Simulation summary

ScIr2Si4 (Pnma); r2SCAN meta-GGA; avg. Bader vol. (Sc) 10.5 Å^3; avg. Bader vol. (Ir) 23.2 Å^3; avg. Bader vol. (Si) 12.0 Å^3
Pd3AgAu12 (P4/mmm); r2SCAN meta-GGA; Pd 4d contribution to N(E_F) in states per eV per Pd atom 0.25; Ag 4d contribution to N(E_F) in states per eV per Ag atom 0.034; Au 5d contribution to N(E_F) in states per eV per Au atom 0.14
Sc2Ni2Zn3 (C2/m); r2SCAN meta-GGA; ρλ along the worst axis 19.6 ×10⁻¹⁶ Ω m²
Sc2Cu2Sn (Cmmm); r2SCAN meta-GGA; size of the Cu NMR quadrupolar coupling C_Q 33.6 MHz; highest zero-field quadrupole resonance frequency of the Cu nuclei 18.6 MHz; principal EFG component V_zz at the Sn site 16.4 ×10²¹ V/m²; Sn-site field-gradient asymmetry parameter 0.10
LaMgIrZn2 (Imm2); r2SCAN meta-GGA; formation energy per atom -0.45 eV per atom
Y3Co2Ga9 (Immm); r2SCAN meta-GGA; principal EFG component V_zz at the Co site -0.67 ×10²¹ V/m²; Co-site field-gradient asymmetry parameter 0.70; size of the Co NMR quadrupolar coupling C_Q 6.84 MHz; highest zero-field quadrupole resonance frequency of the Co nuclei 1.39 MHz
Ba3In4Al2 (C2/m); r2SCAN meta-GGA; ħω_p (intraband, unscreened) 2.83 eV; minimum principal-axis bare plasma energy ħω_p,min 1.66 eV; lowest-energy plasmon 9.82 eV; solar-weighted absorptance of an optically thick sample 54 %; luminous transmittance T_lum for a 10 nm thin film 42 %; energy width ΔE of the hyperbolic window 0.00 eV
C13H12N4O9S (P-1); r2SCAN+rVV10; shortest H–N bond length 1.02 Å; shortest H–O bond length 1.03 Å; shortest C–H bond length 1.08 Å; shortest C–O bond length 1.22 Å; shortest O–N bond length 1.23 Å; closest C–C contact distance 1.38 Å